Simulation summary

## V2Ag2C (space group R-3m)
GGA-PBEsol results
remark: doubtful
electron-phonon coupling constant λ: 0.474

## NbVRe2 (space group Fm-3m)
GGA-PBEsol results
remark: doubtful: two programs disagree under PBEsol
electron-phonon coupling constant λ: 0.207

## PdCu3 (space group Cmcm)
GGA-PBEsol results
electron-phonon coupling constant λ: 0.123
electrons' mean free path at 300 K: 29.98 nm

## PdNi3Si4 (space group Amm2)
r²SCAN results
electron-phonon coupling constant λ: 0.268
electrons' mean free path at 300 K: 12.15 nm

## Ir2ZnGe (space group Fm-3m)
GGA-PBEsol results
remark: doubtful
electron-phonon coupling constant λ: 0.435

## TaZrC2 (space group Pmmn)
GGA-PBEsol results
electron-phonon coupling constant λ: 0.529
electrons' mean free path at 300 K: 6.458 nm

## Zr4CO3 (space group P2/m), on the lattice of Zr4CN3
r²SCAN results
electron-phonon coupling constant λ: 0.562
electrons' mean free path at 300 K: 4.268 nm

## Ti3Ru (space group Immm)
r²SCAN results
electron-phonon coupling constant λ: 0.748
electrons' mean free path at 300 K: 3.122 nm

## Y2HfIn2 (space group Immm)
r²SCAN results
electron-phonon coupling constant λ: 0.526
electrons' mean free path at 300 K: 2.558 nm

## Mg3Rh2Au (space group Cmmm), fixed Mg3Rh2Ni cell
r²SCAN results
electron-phonon coupling constant λ: 0.094
electrons' mean free path at 300 K: 44.44 nm

## CuAl7 (space group C2/m)
r²SCAN results
electron-phonon coupling constant λ: 0.414
electrons' mean free path at 300 K: 15.07 nm

## Au2Al (space group Fm-3m)
r²SCAN results
electron-phonon coupling constant λ: 0.409
electrons' mean free path at 300 K: 14.27 nm